First-principles data

- BaCoPdAs2 (I-4m2): MACE-MPA-0 (machine-learned potential) (remark: not the ground state) formation energy per atom -0.62 eV per atom
- Ba1 I1 K3 Se2 (P4/mmm): SCAN computed minimum vertical band gap 1.236 eV
- CrB-type strontium monosilicide (Cmcm): PET-OMat-S (machine-learned potential) lowest q = 0 optical phonon frequency ν_opt (minus sign if imaginary) 105.0 cm-1
- niobium pentoxide (Nb2O5) (Cmmm): PBEsol maximum distance from Nb to its first-shell neighbors 2.213 angstrom